First-principles data

Ga3La (No. 194), neutral La-on-Ga antisite, 24-site supercell by r²SCAN -> mean outward relaxation of the nearest neighbours around the defect -0.002 Å, maximum change in position of a host atom 0.294 Å
TlHfS2F (P21/m), (010) surface, 3.6 Å film by GGA-PBEsol -> surface energy γ 0.39 J/m²
W3NbSe6Te2 (No. 156) by MN15-L -> electronic DOS in a window of about ±0.4 eV centered on the Fermi energy 0.261 states/eV per atom
MnY2AsO8 (No. 119) by GGA-PBEsol (remark: doubtful) -> electron band mass 1.99 m_0
HfFeGe (P4/nmm), (001) surface, 12.4 Å film by r²SCAN-L -> workfunction 3.49 eV
MgGa2SiAs4 (I-42m), (100) surface, 8.7 Å film by HSE06 -> calculated energy gap 0.00 eV
GaAgSc (No. 189), (10-10) facet, 6.4-Å-thick slab by r²SCAN -> surface energy γ 1.49 J/m²
Sr2Rh5Zn5 (Pmmm), Ca substituting for Sr (next to 12 Rh and 6 Zn), 1 in 4 by GGA-PBEsol -> substitution energy E_sub -0.07 eV
CuRhTi (No. 107), neutral O interstitial, 27-site supercell by r²SCAN -> electronic DOS in a window of about ±0.4 eV centered on the Fermi energy 0.536 states/eV per atom
RuRh2NiAl4 (P4mm) by HSE06 -> calculated energy gap 0.00 eV
Hg4SSeTe2 (I-42m) by r²SCAN -> length of lattice vector a 6.329 Å, unit-cell parameter c 12.58 Å
Mn4ZnGaC2 (P-6m2), (11-20) surface, 5.7 Å film by BEEF-vdW -> electronic DOS in a window of about ±0.2 eV centered on the Fermi energy 0.505 states/eV per atom, near-E_F spin polarization -6.25 %, largest atomic spin magnetic moment 2.719 μ_B
CuGa2AsSe2 (Cmc21), (010) surface, 10.3 Å film by r²SCAN+D3(BJ)-ATM -> surface energy γ 0.46 J/m²
SnHfSSe3 (No. 6), sheet, 1 ML by rVV10 -> cleavage energy E_cl 0.36 J/m²
Al3Cu2CoZrHf2 (No. 38), (110) facet, 3.7-Å-thick slab by r²SCAN -> conduction band minimum below the vacuum level 3.92 eV
Al2Ta2Hf (No. 127) by MACE-MPA-0 (machine-learned potential) -> compression modulus 180 GPa
Mg2LaZn2, (100) film, about 9 Å thick (on the ordered crystal's own axes), with Sc for the outermost La by GGA-PBEsol -> electronic DOS in a window of about ±0.2 eV centered on the Fermi energy 0.720 states/eV per atom
ZrTe (zirconium monotelluride), (110) film, thickness ≈ 10 Å, S substituted for the outermost Te by LDA -> workfunction 3.89 eV
In2Si2TeS5, sheet by HSE06 (remark: doubtful) -> electron band mass 0.58 m_0
Pt3Mo8W (No. 10), neutral Pt vacancy (next to 12 Mo), pure-element reservoirs, 24-atom supercell by GGA-PBEsol -> ΔE_f 4.25 eV
Ru3WGe4 (No. 146) by r²SCAN+SOC -> electronic DOS in a window of about ±0.4 eV centered on the Fermi energy 0.575 states/eV per atom
IrB (P4/nmm) by HSE06 -> calculated energy gap 0.00 eV
InMg3 (No. 194), neutral Mg vacancy, 24-site supercell by r²SCAN -> mean outward relaxation of the nearest neighbours around the defect -0.048 Å, maximum change in position of a host atom 0.132 Å
MgBaO2 (No. 152), neutral O vacancy, pure-element reservoirs, 36-atom supercell by SevenNet-l3i5 (machine-learned potential) -> ΔE_f 5.75 eV
CaKSbI6 (No. 149), (11-20) facet, 11.8-Å-thick slab by r²SCAN -> conduction band minimum below the vacuum level 4.28 eV
AlAu2Mn (No. 123), substitutional Re impurity at the Mn site, sublattice concentration 1/8 by WC (remark: not the ground state) -> electronic DOS in a window of about ±0.4 eV centered on the Fermi energy 0.526 states/eV per atom, near-E_F spin polarization -32.01 %, M_tot per cell 26.4 μ_B, largest atomic spin magnetic moment 3.870 μ_B
FeAuSb4 (P21/c) by r²SCAN -> compression modulus 85 GPa
CdCuLaAs2 (No. 156), neutral Cd-on-Cu antisite, pure-element reservoirs, 45-atom supercell by r²SCAN+SOC (remark: doubtful: it includes the strain energy of another functional's geometry) -> ΔE_f 0.06 eV
Ba2LaAg6 (P6/mmm) by GGA-PBEsol -> compression modulus 45 GPa
WTi2 (No. 11) by r²SCAN -> length of lattice vector a 2.783 Å, lattice constant b 4.504 Å, unit-cell parameter c 7.949 Å, mass per unit volume 9.351 g/cm^3, mean nearest-neighbour (NN) spacing 2.693 Å, conventional-cell β 94.78 °
NiCo5Fe6 (No. 164) by PBEsol+SOC -> electronic DOS in a window of about ±0.4 eV centered on the Fermi energy 0.971 states/eV per atom, largest atomic spin magnetic moment 2.699 μ_B, maximum on-site orbital magnetic moment (absolute value) 0.068 μ_B
SnHf2S5Se (No. 8) by LDA (remark: doubtful) -> hole effective mass (harmonic mean over directions) 0.522 m_0